DFT results

When MgBiSbF₁₂ in #1 is calculated with DFT-LDA, the average electron effective mass is 1.10 m_e.